Simulation summary

Formula & Space group & Case & Functional & Remark & Result \\
\hline
the reaction Ir(EtCp)(chd)* → Ir(EtCp)* + chd* on Ir(111) precovered with 5.0 O per nm² & - & 1.61 nm² cell, chd: 1,3-cyclohexadiene & optB88-vdW//rev-vdW-DF2 & the same calculation in rev-vdW-DF2 missed its lab check on clean surfaces' barriers; an adsorbed state may be short-lived; the path may rise further; only an estimate, as no saddle converged & energy barrier for the surface reaction from the adsorbed initial state 0.09 eV \\
α-cristobalite SiO2(101) with 4.9 OCH3 per nm² & - & surface O atom (bonded to Si, and to B of the adsorbate; 1.2 Å below the adsorbate-free surface's top heavy atom) beside reacted BCl3 (split into BCl2 (on O) and CH3Cl (with CH3 from the slab, with no bond to the surface)), coverage 0.61 per nm² & HSE06 ΔSCF on r2SCAN+rVV10 geometries & its lab check passed, but had no case like this; other products may be lower & binding energy Eb of the oxygen 1s level with respect to the vacuum level of the surface without adsorbates (calibrated to one measured line) 537.49 eV; O 1s binding energy shift relative to the substrate peak 0.69 eV \\
HfO2:Eu (Pca2₁, 6.25% cation-site substitution, 1.56% of O sites vacant for charge balance) & - & zero stress, single Hf30Eu2O63 SQS, homogeneous polarization switching via the tetragonal phase & DFT (r2SCAN) & the same calculation in r2SCAN+rVV10 missed its lab check; the tetragonal structure is distorted; real films switch at far lower fields & theoretical intrinsic coercivity from the steepest slope of the polarization-reversal path, forward 15.2 MV/cm; backward-switching intrinsic Ec, from the steepest gradient of the energy–polarization path 11.1 MV/cm \\
clean GaP(110) & - & neutral Si atom on Ga's site, 1.25 nm² cell & rev-vdW-DF2//r2SCAN+rVV10 & r2SCAN+rVV10 missed its lab check & energy change on moving the atom from the sixth layer to the top layer -0.60 eV; segregation energy from the sixth atomic layer to the second atomic layer, negative if favourable -0.48 eV; E_seg(6→3), negative = favourable -0.34 eV; ΔE_seg (L6 → L4), <0 favourable -0.22 eV \\
product complex for the gas-phase abstraction reaction SiH3N(CH3)2 + F → SiH2N(CH3)2 + HF & - & doublet state & PBE0-D3(BJ)//ωB97X-D3(BJ) & not checked against measurements & H − H(separated reactants) at 298 K -229.8 kJ mol⁻¹ \\
clean (11-20) surface of 4H-SiC & - & etch step SF6(g) → 4 F (each on 1 Si) + SF2 (on 1 C) (SF6 breaking its S-F bond), 1.07 nm² supercell & RPBE//r2SCAN+rVV10 & not checked against measurements; a spin crossing wasn't calculated; its electronic state is in doubt & energy barrier for the back reaction 9.09 eV \\
the reaction CH3OH* → CH2OH* + H* on Mo(321) precovered with 7.2 Cl per nm² & - & 1.11 nm² cell & harmonic transition-state theory on r2SCAN+rVV10//rev-vdW-DF2 & the same calculation in rev-vdW-DF2 missed its lab check on clean surfaces' barriers & log10(kf/s⁻¹) at 200 °C -0.4; log10(kf/s⁻¹) at 300 °C 1.9; log10(kf/s⁻¹) at 400 °C 3.6; log10 of the reverse rate constant in s⁻¹ at 300 °C, per site at unit coverages 1.2; decadic logarithm of the reactive sticking coefficient at 300 °C in the absence of blocking by the layer -5.4 \\
hydroxylated α-Al2O3(0001) with surface densities of 5.1 nm⁻² terminal OH and 5.1 nm⁻² bridging OH & - & etch step *Al + *OH + HI(g) → *Al-I + H2O(g) (HI turning OH into H2O), cell area 1.37 nm² & HSE06-D3(BJ)//r2SCAN+rVV10 & the saddle covers only a later part of the step; the saddle may be that of another motion & calculated E_gap (thin slab, incl. surface states, TS) 5.04 eV \\
reaction cyclo[CCCHCHCH]* → CHCHCHCC* on Hf/N-terminated HfN(100) & - & - & r2SCAN+rVV10//rev-vdW-DF2 & not checked against measurements & reaction energy for separately adsorbed reactants and products 0.53 eV \\
an O vacancy with added H near the interface of monoclinic HfO2(001) on amorphous SiO2 & - & 6.2 Å into the amorphous SiO2 from interface 1 & hybrid DFT (HSE06) & one site in one model & M_tot (spin) for charge state +1 0.00 μ_B; nearest-neighbor distance of the H atom, to Si, charge state +1 1.448 Å; IAO-based partial atomic charge on H at total charge +1 -0.19 e \\
ZnO:Ga with compensating cation vacancies, layered hexagonal with the layers fixed flat, cation-site fractions 4.17% Ga and 2.08% vacant & - & relaxed lattice parameters and positions (zero stress), one Zn45Ga2O48 SQS, no configurational averaging & DFT (r2SCAN) & - & a 3.415 Å; lattice parameter c 4.463 Å \\
bare wurtzite ZnO(10-10) surface & - & F atom (bonded to Mo; F-Mo 1.85 Å) of intact adsorbed MoF6, surface coverage 0.75 nm⁻² & r2SCAN+rVV10 & at best metastable, as a reacted form is lower; a bond of the surface opens & height h above the top non-H atom of the adsorbate-free slab 3.5 Å \\
reaction NiCp(NO)* → Ni(NO)* + (Cp)* on Ni(111) & - & - & harmonic transition-state theory on rev-vdW-DF2 & this method missed its lab check on barriers; a ligand is bound by another atom than usual; only an estimate, as no saddle converged & log10 of the reverse rate constant in s⁻¹ at 300 °C, per site at unit coverages 6.5 \\
beta-Si3N4 & - & nearest-neighbor Al_Si–Si_N pair, 3-fold Si-coordinated N site, mean distance 1.73 Å, total magnetic moment 0 μB for q = 0 and 1 μB for q = -1, metastable configuration for q = -1 & DD-r2SCAN & one charge is never the lowest (negative U); the pair isn't bound at some charges & total mass-weighted distortion ΔQ (0/-1) 3.61 amu^½ Å; peak atomic displacement for the 0/-1 charge-state pair 0.58 Å \\
Al–O bond cleavage by Cl⁻ in the aluminum silicate cluster model Al(OH)2(H2O)-OSi(OH)3 in aqueous solution & - & 3 extra explicit H2O, [etchant] = 1 M, incoming ligand coordinates to the metal first & LC-ωPBE-D3(BJ)/SMD//B3LYP-D4 & this method missed its lab check; includes the metal's uptake of water; the metal may hold too few waters; forms with a further bridge, which can be much lower, were left out & Gibbs energy of activation for TS1 measured from the separated reactants (Al-Cl formation and H transfer, 25 °C) 27.1 kJ mol⁻¹ \\
Ga-Zn-O in the amorphous phase (Ga:Zn at. ratio 1:1) & - & Zn atom (bonded to 4 O; 2.67 Å from the defect) at an O vacancy holding one H (charge +1; as H on metal; the missing O was bonded to 1 Ga and 3 Zn; nearest metals Ga at 1.9 Å, Zn at 2.1 Å, Zn at 2.7 Å, Ga at 2.8 Å and Zn at 3.1 Å) & DFT (r2SCAN) & not checked against measurements; a learned potential made the glass; without the cell's charged background, about 0.2 eV higher per unit of positive charge; with the core hole its sign may differ & Zn 1s XPS binding energy shift (initial-state approximation) referenced to the mean of all Zn sites in the defect-free film 0.58 eV; initial-state Zn 1s core-level binding energy shift relative to the same atom in the defect-free structure 0.47 eV \\
Ga-Zn-O in the amorphous phase (Ga:Zn at. ratio 1:5) & - & Zn atom (bonded to 4 O; 3.10 Å from the defect) at an O vacancy with one H 2.8 Å away (charge -1; as H on metal; the missing O was bonded to 1 Ga and 2 Zn; the metals nearest to the vacant site are Zn at 1.5 Å, Ga at 1.6 Å, Zn at 1.9 Å, Zn at 3.2 Å and Zn at 3.5 Å) & DFT (r2SCAN) & not checked against measurements; a learned potential made the glass; metals trap two of the electrons, and in HSE06 such forms are almost never as stable as charge +1; without the cell's charged background, about 0.2 eV higher per unit of positive charge; with the core hole its sign may differ & Zn 1s XPS binding energy shift (initial-state approximation) referenced to the mean of all Zn sites in the defect-free film -0.26 eV; initial-state Zn 1s core-level binding energy shift relative to the same atom in the defect-free structure 0.15 eV \\
the reaction CH3OH* → CH3* + OH* on Rh(111) precovered with 1.3 hfac per nm² & - & 1.57 nm² cell, hfac: hexafluoroacetylacetonate & harmonic transition-state theory on rev-vdW-DF2 & this method missed its lab check on clean surfaces' barriers; the barrier may be too high, as the path starts above the reactants' lowest state & log10(kf/s⁻¹) at 200 °C -8.6; log10(kf/s⁻¹) at 300 °C -4.7; log10(kf/s⁻¹) at 400 °C -1.9; log10 of the reverse rate constant in s⁻¹ at 300 °C, per site at unit coverages -5.7; decadic logarithm of the reactive sticking coefficient at 300 °C in the absence of blocking by the layer -12.0 \\
Ga-Zn-O in the amorphous phase (Ga:Zn at. ratio 5:1) & - & Ga atom (bonded to 5 O; 3.98 Å from the defect) at interstitial H (charge +1; as a hydroxyl; nearest metals Ga at 2.4 Å, Zn at 2.5 Å, Ga at 3.0 Å, Ga at 3.1 Å and Ga at 3.2 Å) & LAK on r2SCAN geometries & such values missed their lab check; a learned potential made the glass & ⁷¹Ga quadrupole coupling constant (C_Q) 11.8 MHz \\
Pca2₁ ZrO2 with Mg on 6.25% and Ta on 12.5% of the cation sites & - & stress-free, one Zr26Ta4Mg2O64 SQS, homogeneous ferroelectric reversal, oxygen shifting across the cation planes via the Pbcm phase & r2SCAN+rVV10 & - & saddle-point volume per cation site 32.63 Å³; calculated Eg (at the transition state) 3.5 eV \\
gas-phase abstraction Sc(MeCp)3 + CH3 → Sc(cyclo[C(CH2)CHCHCHCH])(MeCp)2 + CH4 & - & - & transition-state theory with Eckart tunneling on PW6B95-D3(BJ)//ωB97X-D3(BJ) & not checked against measurements & common logarithm of the high-pressure limiting rate coefficient in cm³ molecule⁻¹ s⁻¹ at 100 °C -16.5; common logarithm of the high-pressure limiting rate coefficient in cm³ molecule⁻¹ s⁻¹ at 200 °C -15.9; common logarithm of the high-pressure limiting rate coefficient in cm³ molecule⁻¹ s⁻¹ at 300 °C -15.5; common logarithm of the high-pressure limiting rate coefficient in cm³ molecule⁻¹ s⁻¹ at 400 °C -15.1 \\
OsAl & Pm-3m & Sn on Os's site & RPBE on r2SCAN geometries & not checked against measurements & solution energy of Sn relative to bulk Sn and bulk Os 1.37 eV \\
TaN(100) (cubic, clean, distorted) & - & surface Ta atom (bonded to 4 N, and to P of the adsorbate; 0.7 Å below the adsorbate-free surface's top heavy atom; one of 2 alike) beside reacted PCl3 (split into P (on N and Ta) and 3 × Cl (on Ta)), surface coverage 0.65 nm⁻² & r2SCAN on r2SCAN+rVV10 geometries & the thin slab distorts; the surface is metastable, as it has a lower form; other products may be lower & ground-state QTAIM charge of Ta 1.60 e; Bader charge of Ta with the core hole (hole charge included) 1.03 e \\
interstitial H in amorphous In-Ti oxide (In:Ti = 5:1) & - & 155-atom sample no. 5 & r2SCAN + transition-state theory & a learned potential made the glass; not checked against measurements & H/D diffusivity ratio, DH/DD, at 100 °C 1.8; H/D diffusivity ratio, DH/DD, at 200 °C 1.6; H/D diffusivity ratio, DH/DD, at 300 °C 1.5; H/D diffusivity ratio, DH/DD, at 400 °C 1.4 \\
V on Si's site with added H near the interface of nitrided SiO2 on the polar faces of 4H-SiC & - & nitrided SiO2/4H-SiC interface 1 (Si face, (0001)), 3.1 Å into the 4H-SiC & hybrid DFT (HSE06) & one site in one model & M_tot (spin) for charge state -1 1 μ_B; Hirshfeld spin population of the most spin-polarized atom, V, charge state -1 0.97 μ_B \\
YAG (Y3Al5O12) & - & Cr_Al, substitutional site 16a, coordination number 6 with O ligands, mean bond length at the site 1.92 Å & DD-RSH-CAM & - & shortest Cr–O separation, defect charge +3 1.80 Å; displacement of Cr from the lattice site in charge state +3 0.20 Å; shortest Cr–O separation, defect charge +1 1.90 Å; displacement of Cr from the lattice site in charge state +1 0.00 Å; shortest Cr–O separation, defect charge 0 1.98 Å; displacement of Cr from the lattice site in charge state 0 0.00 Å \\
Ga-Zn-O in the amorphous phase (Ga:Zn at. ratio 2:1) & - & O atom (bonded to 3 Ga; 3.51 Å from the defect) at an O vacancy (charge 0; the missing O was bonded to 3 Ga; nearest metals Ga at 1.4 Å, Ga at 2.2 Å, Ga at 2.8 Å, Zn at 3.3 Å and Ga at 3.3 Å) & DFT (r2SCAN) & such values missed their lab check; a learned potential made the glass & ¹⁷O NMR quadrupolar coupling parameter C_Q 6.10 MHz; electric-field-gradient (EFG) asymmetry η 0.58 \\
Si-Cl scission by OH⁻ (aq., Si(SiH3)3-Cl cluster for post-halogen-etch Si) & - & 3 extra explicit H2O, [etchant] = 1 M, direct route, no adduct & ωB97M-V/C-PCM//B3LYP-D4 & this method missed its lab check; the change with temperature is unreliable & base-10 logarithm of the per-bond Eyring rate in s⁻¹ at 80 °C and an etchant concentration of 1 mol L⁻¹ 6.2 \\
zinc-blende SiGe & - & interstitial vanadium, an ordered alloy, charge +1, spin 2, about Td symmetry, nucleus: Ge with 4 Si at 2.40 to 2.46 Å and 1 V at 2.81 Å, 2.81 Å from the atom with the most spin, mean of 6 alike & r2SCAN on HSE06 geometries & the ground state is unsure; a mean over unlike nuclei or directions & Voronoi atomic spin population ρ 0.069 electrons \\
aluminum nitride (AlN) & - & nearest-neighbor B_Al–H_i pair, net magnetization 1 μB (q = 0), 0 μB (q = -1), metastable geometry for q = -1 & HISS & one charge is never the lowest (negative U); such values missed their lab check & emission FWHM at 0 K for hole capture in charge state -1 0.80 eV \\
dissociation of SiCl4* into SiCl3* and Cl* on the Si-terminated C54 TiSi2(111) surface precovered with 13.2 F atoms/nm² & - & supercell area of 1.36 nm² & r2SCAN+rVV10//rev-vdW-DF2 & the same calculation in rev-vdW-DF2 missed its lab check on clean surfaces' barriers; the layer has a lower arrangement that the search missed; the barrier may be too high, as the path starts above the reactants' lowest state; the surface itself rearranges; counts from the reactant's rearranged layer; the top may be too high, as its layer is in a higher form than the reactant's; the search may have missed a lower arrangement of the layer; may include a further rebuilding of the surface; the layer is metastable & ETS − E(gas-phase reactant) 2.50 eV; ΔEa,app (covered − clean), with gas-phase reference states 2.14 eV \\
vertically stacked bilayer of ZrSSe over ZrS2 (ZrSSe ordered Se-Zr-S from below) in AbC AbC stacking & - & sites labeled bottom to top, uppercase for anions and lowercase for cations, strained to the same lattice parameter & rev-vdW-DF2 & not checked against measurements; sensitive to the choice of valence shells & d_int (distance between the layers' facing atomic planes) 2.944 Å \\